Simulation summary

1. HfWVC3 (P3m1, trigonal), (11-20) slab, film thickness 6.3 Å: PBE electronic density of states near the Fermi level (within about 0.2 eV) 0.570 states/eV per atom
2. GeSb2SeTe3 (R3m): rev-vdW-DF2 ΔHf -0.16 eV/atom
3. Ti2Ag (I4/mmm, tetragonal), (001) slab, film thickness 5.9 Å: PET-OMat-S (machine-learned potential) surface energy γ 2.51 J m-2
4. Cu2NCl (C2, monoclinic), (100) slab, film thickness 7.1 Å: revPBE (remark: doubtful: it includes the strain energy of another functional's geometry) surface energy γ 0.46 J m-2
5. CoNiGeSi (P21/m, monoclinic), (010) slab, film thickness 9.7 Å: RPBE work function Φ 4.30 eV
6. 2H-MoTe2, Bi substitutional on Mo (BiMo), -2% biaxial strain in the (0001) plane, 1/8 doping: rev-vdW-DF2 lattice constant a 3.463 angstrom, lattice parameter c 14.83 angstrom, average bond length at the dopant site (6 nearest neighbors) 3.043 angstrom, relative change in volume per atom 4.398 %
7. Zr2Co21B6 (Fm-3m), neutral B interstitial, 29-atom cell, from the pure elements: PBE formation energy 0.03 eV
8. Mg5ZnO6 (C2/m, monoclinic), (100) slab, film thickness 6.3 Å: MACE-MPA-0 (machine-learned potential) surface energy γ 0.78 J m-2